Calculated properties

With diffusion Monte Carlo on cohesion (with LDA's fixed nodes), we obtain for CsSeO3 (P21/m) an atomisation energy per atom calculated with diffusion QMC of 3.54 eV atom⁻¹.
With diffusion Monte Carlo on cohesion (with LDA's fixed nodes), we obtain for matlockite-type lead fluorobromide an atomisation energy per atom calculated with diffusion QMC of 3.61 eV atom⁻¹.
With diffusion Monte Carlo on cohesion (with LDA's fixed nodes), we obtain for CaMgSi (Pnma) an atomisation energy per atom calculated with diffusion QMC of 2.93 eV atom⁻¹.
With diffusion Monte Carlo on cohesion (with LDA's fixed nodes), we obtain for CaBePF (P4/nmm) an atomisation energy per atom calculated with diffusion QMC of 4.39 eV atom⁻¹.
Calculations on Na2Mg2TeO6 (C2221) with diffusion Monte Carlo on cohesion (with LDA's fixed nodes) yield an atomisation energy per atom calculated with diffusion QMC of 4.23 eV atom⁻¹.
Calculations on Cs3IO3Te (R3m) with diffusion Monte Carlo on cohesion (with LDA's fixed nodes) yield an atomisation energy per atom calculated with diffusion QMC of 3.36 eV atom⁻¹.
With diffusion Monte Carlo on cohesion (with LDA's fixed nodes), we obtain for chloryl fluoride (Cc) an atomisation energy per atom calculated with diffusion QMC of 1.94 eV atom⁻¹.
Calculations on magnesium iodate (P21) with diffusion Monte Carlo on cohesion (with LDA's fixed nodes) yield an atomisation energy per atom calculated with diffusion QMC of 3.20 eV atom⁻¹.
With diffusion Monte Carlo on cohesion (with LDA's fixed nodes), we obtain for Al2Be16C11Si2 (P-3m1) an atomisation energy per atom calculated with diffusion QMC of 5.21 eV atom⁻¹.
Calculations on cesium iodate (R3m) with diffusion Monte Carlo on cohesion (with LDA's fixed nodes) yield an atomisation energy per atom calculated with diffusion QMC of 2.99 eV atom⁻¹.
Calculations on AsISe (C2/m) with diffusion Monte Carlo on cohesion (with LDA's fixed nodes) yield an atomisation energy per atom calculated with diffusion QMC of 2.34 eV atom⁻¹.
Experimentally, TeO2 (P41212) has a cohesive energy of 3.57 eV per atom (heats of formation). Calculations on TeO2 (Fdd2) with diffusion Monte Carlo on cohesion (with LDA's fixed nodes) yield an atomisation energy per atom calculated with diffusion QMC of 3.47 eV atom⁻¹.
Calculations on AsCa3N (Pm-3m) with diffusion Monte Carlo on cohesion (with LDA's fixed nodes) yield an atomisation energy per atom calculated with diffusion QMC of 3.82 eV atom⁻¹.
With diffusion Monte Carlo on cohesion (with LDA's fixed nodes), we obtain for tellurium trioxide (R-3c) an atomisation energy per atom calculated with diffusion QMC of 3.24 eV atom⁻¹.
Calculations on ZrSiO4 (I41/amd) with diffusion Monte Carlo on cohesion (with LDA's fixed nodes) yield an atomisation energy per atom calculated with diffusion QMC of 7.04 eV atom⁻¹.
With diffusion Monte Carlo on cohesion (with LDA's fixed nodes), we obtain for Ca2IN (R-3m) an atomisation energy per atom calculated with diffusion QMC of 3.80 eV atom⁻¹.
When BeSe (F-43m) is measured, the cohesive energy is 725 kJ/mol (heats of formation). Calculations on BeSe (P63/mmc) with diffusion Monte Carlo on cohesion (with LDA's fixed nodes) yield an atomisation energy per atom calculated with diffusion QMC of 3.37 eV atom⁻¹.
With diffusion Monte Carlo on cohesion (with LDA's fixed nodes), we obtain for α-selenium dioxide an atomisation energy per atom calculated with diffusion QMC of 3.29 eV atom⁻¹.
Calculations on Be10Al2C5N2 (R3m) with diffusion Monte Carlo on cohesion (with LDA's fixed nodes) yield an atomisation energy per atom calculated with diffusion QMC of 5.20 eV atom⁻¹.
With diffusion Monte Carlo on cohesion (with LDA's fixed nodes), we obtain for bromine trifluoride (Cmc21) an atomisation energy per atom calculated with diffusion QMC of 1.69 eV atom⁻¹.
With diffusion Monte Carlo on cohesion (with LDA's fixed nodes), we obtain for ScSiTe3 (R-3) an atomisation energy per atom calculated with diffusion QMC of 3.97 eV atom⁻¹.
With diffusion Monte Carlo on cohesion (with LDA's fixed nodes), we obtain for IO2 (P21/c) an atomisation energy per atom calculated with diffusion QMC of 2.26 eV atom⁻¹.
Calculations on BaMg2Sb2 (P-3m1) with diffusion Monte Carlo on cohesion (with LDA's fixed nodes) yield an atomisation energy per atom calculated with diffusion QMC of 2.98 eV atom⁻¹.
Calculations on Be6As3P (P42/nmc) with diffusion Monte Carlo on cohesion (with LDA's fixed nodes) yield an atomisation energy per atom calculated with diffusion QMC of 3.38 eV atom⁻¹.